Computed values

amorphous oxide of In and Ga in the atomic ratio 1:5, Ga atom (bonded to 4 O; 3.67 Å from the defect) at an O vacancy with one H 3.0 Å away (charge -1; as H on metal; the missing O was bonded to 3 Ga; the metals nearest to the vacant site are Ga at 1.4 Å, Ga at 1.7 Å, Ga at 2.2 Å, Ga at 3.5 Å and Ga at 3.5 Å) / r2SCAN (remark: such values missed their lab check; a learned potential made the glass; metals trap two of the electrons, and in HSE06 such forms are almost never as stable as charge +1; includes a lasting rearrangement of the glass) / ⁷¹Ga C_Q: -12.4 MHz / EFG tensor asymmetry: 0.71
fluorinated α-Al2O3(0001), with 15.3 F per nm², ligand transfer F* + TiCl4 → Cl* + TiFCl3, which hands Cl to a top Al atom (originally bonded to 3 O and 3 F; already with 2 Cl in place of as many F), 1.37 nm² cell / r2SCAN+rVV10 (remark: the saddle may be that of another motion) / ΔZPE of activation from the adsorbed state: -0.03 eV / ZPE(TS) − ZPE(separated reactants): -0.02 eV
amorphous In-Ga oxide (In:Ga = 1:2), O atom (neighbours Ga at 1.86 Å (which has 4 O), Ga at 1.89 Å (5 O), In at 2.13 Å (4 O); 3.47 Å from the defect) at interstitial H (charge -1; as H on metal; nearest metals Ga at 1.6 Å, In at 1.9 Å, Ga at 2.9 Å, Ga at 3.3 Å and In at 3.6 Å) / HSE06 ΔSCF on r2SCAN geometries (remark: not checked against measurements; a learned potential made the glass; usually not the lowest form at this charge; without the cell's charged background, about 0.2 eV higher per unit of positive charge) / core-electron binding energy shift ΔCEBE of O 1s from the O mean in the defect-free film: 0.32 eV
SiO2 on strained Si0.5Ge0.5(001) lattice-matched in plane to Si, O atom (bonded to 2 Si at 1.62 Å with an angle of 128°; 2.5 Å from the defect's centre; 3.6 Å into the amorphous SiO2 from the interface) at interstitial H (charge 0; spin moment 1 μB; 1.8 Å into the amorphous SiO2 from the interface) in a stack / r2SCAN ΔSCF on HSE06 geometries (remark: atoms' shifts narrowly missed their lab check; one small model of the interface; the alloy is an ordered stand-in; the mean of any spin-split line) / O 1s core-level shift relative to the same atom in the defect-free structure: 0.04 eV